Calculated properties

orthorhombic silver copper sulfide (Cmcm), (100) face, 5.9 Å slab
functional: MACE-MPA-0 (machine-learned potential)
specific surface energy: 0.2 J/m²

SrIn2As2 (P63/mmc), (11-20) surface, 4.3 Å film
functional: PBE
specific surface energy: 0.5 J/m²

CsGaS2-mC16, (001) face, 16.6 Å slab
functional: PBE+D3(BJ)
remark: doubtful: it includes the strain energy of another functional's geometry
specific surface energy: 0.5 J/m²

monoclinic Zr2NiP (P21/m), (010) face, 7.3 Å slab
functional: MACE-MPA-0 (machine-learned potential)
specific surface energy: 1.9 J/m²

2H-LiNbS2 (P63/mmc), (11-20) surface, 5.0 Å film
functional: PBEsol
specific surface energy: 1.6 J/m²

InGaAlP3 (P3m1), (11-20) surface, 4.0 Å film
functional: PBEsol
remark: doubtful: it includes the strain energy of another functional's geometry
specific surface energy: 0.7 J/m²

hcp Co (P63/mmc), (0001) surface, 5.9 Å film
functional: MEAM (force field)
specific surface energy: 2.1 J/m²
observed: Co (β (HCP), P63/mmc): mean surface energy = 2.1 J/m²

MgTaNbO6 (P42nm), (100) surface, 4.8 Å film
functional: MACE-MPA-0+D3(BJ) (machine-learned potential)
specific surface energy: 1.2 J/m²

orthorhombic manganese phosphide (Pnma), (001) face, 5.8 Å slab
functional: PET-OMat-S (machine-learned potential)
specific surface energy: 1.8 J/m²

hcp Hf (P63/mmc), (10-10) surface, 21.9 Å film
functional: r2SCAN
specific surface energy: 2.1 J/m²

rh-indium oxide, (0001) face, 7.3 Å slab
functional: PBE
remark: doubtful: it includes the strain energy of another functional's geometry
specific surface energy: 1.1 J/m²

tetragonal WGeSi (I4mm), (110) face, 11.5 Å slab
functional: PBE
remark: doubtful: it includes the strain energy of another functional's geometry
specific surface energy: 2.0 J/m²